First-principles data

tetragonal MgNbGe (#129) / r2SCAN / mean Bader basin volume (Mg) 6.5 Å³ / mean Bader basin volume (Nb) 18.1 Å³ / mean Bader basin volume (Ge) 31.4 Å³